DFT results

GGA-PBEsol predicts that Ag3CuRu2 (space group Amm2) has a mass density of 11.04 g cm⁻³, a mean nearest-neighbor separation of 2.603 Å, a lattice constant a of 4.631 Å, a b of 2.603 Å, a c lattice constant of 14.71 Å and a Ru-site bond length averaged over the 12 nearest neighbours of 2.759 Å.